optB88-vdW predicts that monoclinic MgSb₂O₆ (magnesium antimonate) (C2/m, monoclinic) has a conduction-band effective mass of 0.27 m0.